Computed values

| compound | space group | theory | result |
|---|---|---|---|
| Cu4Ge2SeTe5 | P1 | MACE-MPA-0 (machine-learned potential) | G_Hill 16.48 GPa; Hill-averaged Young's modulus 43.97 GPa; highest zone-center phonon frequency of the computed cell 211.8 cm⁻¹; enthalpy of mixing ΔH_mix from the Cmc21 end members Cu2GeSe3 and Cu2GeTe3 0.483 meV per atom; Voigt-Reuss-Hill Poisson ratio ν_VRH 0.334; longitudinal wave velocity of the polycrystalline aggregate 3.391 km/s |
| Hf3O12Pb4Ti | Pm | GGA-PBEsol | G_Hill 58.12 GPa; Hill-averaged Young's modulus 152.5 GPa; Voigt-Reuss-Hill Poisson ratio ν_VRH 0.312 |